First-principles data

According to DFT (PBEsol), the (10-10) Al3Ni2IrY3 surface (#189) (slab thickness = 18.1 Å) has a surface energy of 1.6 J/m2.

According to BEEF-vdW, the (0001) surface of Ni2AgSn4 (R-3m) (8.8 Å film) (remark: doubtful: it includes the strain energy of another functional's geometry) has a surface energy of 0.7 J/m2.